Computed values

We ran r²SCAN+rVV10 on Zr₃CTe in Pnma, orthorhombic and found that its net magnetic moment μ is 0.0 Bohr magnetons per atom.
We ran r2SCAN on HfV₃C in Pnma, orthorhombic and found that its formation energy per atom is -0.3 eV per atom.
When TlNdTe₂ in R3̄m, rhombohedral is calculated with r²SCAN+rVV10, the formation energy per atom is -1.3 eV per atom.
When BaCuScTe₃ in Cmcm, orthorhombic is calculated with r²SCAN+rVV10, the volumetric mass density is 6.01 g/cc, the energy relative to competing phases is -28 meV per atom and the cohesive energy is 4.38 eV per atom.
When YFeGa in Imma, orthorhombic is calculated with r2SCAN, the formation energy per atom is -0.3 eV per atom.
When the (010) surface of Zr2TiN3 in Immm is calculated with r²SCAN+rVV10, the surface energy σ is 1.8 J/m².
When CaLa2SnO6 in R-3 is calculated with r²SCAN+U, at the ground state's structure, the estimated energy separation from the Ce³⁺ 5d state to the conduction band minimum is 0.35 eV.
When Ce₂ZrN₃ in Immm, orthorhombic is calculated with r2SCAN, the bulk modulus B_0 is 160 GPa.
We ran r²SCAN+rVV10 on chalcopyrite MgSiP₂ in I4̄2d, tetragonal and found that its net magnetic moment μ is 0.0 Bohr magnetons per atom.
We ran HSE06 on 4H-Ge and found that its calculated smallest valence-to-conduction band separation at the same k-point is 0.55 eV and its calculated energy gap including spin-orbit interaction is 0.45 eV.
We ran r²SCAN+rVV10 on BaMgNi in P2₁/m, monoclinic and found that its formation energy per atom is 0.0 eV per atom.
When Au8(AsO4)7(PO4) in C2 is calculated with r2SCAN, the volume is 15 Å³ per atom.
We ran HSE06 on scheelite-type ZrGeO₄ and found that its formation energy per atom is -2.7 eV per atom.
We ran r2SCAN on Nb₄GaC₃ (101̄0) in P6₃/mmc, hexagonal and found that its workfunction is 3.8 eV.
We ran r2SCAN on ZnTaO₃ in P1̄, triclinic and found that its formation energy per atom is -2.4 eV per atom.
When SrSbSe₃ in P2₁2₁2₁, orthorhombic is calculated with r²SCAN+rVV10, the bulk modulus B_0 is 35 GPa.